Simulation summary

Eu₂V₂O₇ (C2/m) by DFT (r2SCAN) -> net magnetization 0.95 T, spin polarisation P(EF) 100 %
NiPd6In (P4/mmm) by DFT (r2SCAN) -> net magnetization 0.18 T, spin polarisation P(EF) -39 %
VNiPd₄ (C2/m) by DFT (r2SCAN) -> net magnetization 0.14 T, spin polarisation P(EF) 51 %
Rb₂TlIrO₄ (I-4m2) by DFT (r2SCAN) -> net magnetization 0.15 T
BaAg₂CrSe₄ (I222) by r²SCAN+rVV10 -> net magnetization 0.12 T, spin polarisation P(EF) 81 %
K₃IrF₇ (Cm) by DFT (r2SCAN) -> net magnetization 0.063 T
Li₃PuCl₇ (Cm) by r²SCAN+U -> net magnetization 0.16 T
Eu₂P₃O₁₀ (Cm) by DFT (r2SCAN) -> net magnetization 0.80 T, spin polarisation P(EF) 100 %
VNi₁₄Zn (P4/mmm) by DFT (r2SCAN) -> net magnetization 0.48 T, spin polarisation P(EF) -71 %
TaFe4 (I4/m) by DFT (r2SCAN) -> net magnetization 1.56 T, spin polarisation P(EF) -19 %
Ba₄AgF₁₀ (R-3m) by DFT (r2SCAN) -> net magnetization 0.042 T
Mo₃CoPtN (P2₁3) by DFT (r2SCAN) -> net magnetization 0.24 T, spin polarisation P(EF) -26 %
NaLi2MnBr6 (P1) by r²SCAN+U+rVV10 -> net magnetization 0.19 T
Ti₃CrCo₂ (Cmmm) by DFT (r2SCAN) -> net magnetization 0.31 T, spin polarisation P(EF) -13 %
YCrFe₁₁ (Imm2) by DFT (r2SCAN) -> net magnetization 1.65 T, spin polarisation P(EF) -29 %
KUCl₆ (C2) by r²SCAN+U -> net magnetization 0.040 T
Cs₂CuF₈ (C2/m) by DFT (r2SCAN) -> net magnetization 0.058 T
BiPtCr₂O₈ (Cmmm) by r²SCAN+U -> net magnetization 0.44 T, spin polarisation P(EF) 100 %
Sc₆CoRh₂ (Fmmm) by DFT (r2SCAN) -> net magnetization 0.21 T, spin polarisation P(EF) 78 %
Zr₆PdZn (Pm-3) by DFT (r2SCAN) -> net magnetization 0.049 T, spin polarisation P(EF) -2 %
Eu₂YbAsCl₃ (P4/mmm) by r²SCAN+rVV10 -> net magnetization 0.83 T, spin polarisation P(EF) 95 %
Yb₂O₂(CN₂) (P-3m1) by DFT (r2SCAN) -> net magnetization 0.25 T
Ce3NiPt2In3 (P-62m) by DFT (r2SCAN) -> net magnetization 0.16 T, spin polarisation P(EF) 45 %
C14H26CoO6 (P-1) by r²SCAN+rVV10 -> net magnetization 0.091 T